First-principles data

TiRuNiAl (F-43m) was studied in GGA-PBEsol, where its E_form equals -0.7 eV per atom.